Crystal & Space group & Method & Remark & Mixing enthalpy with respect to P21/m BaPtAuBiSb and P21/m BaPtAuAsSb [meV atom⁻¹] \\
\hline
Ba$_{2}$Pt$_{2}$Au$_{2}$BiAsSb$_{2}$ & Pm & rSCAN & doubtful: it includes the strain energy of another functional's geometry & 8.786 \\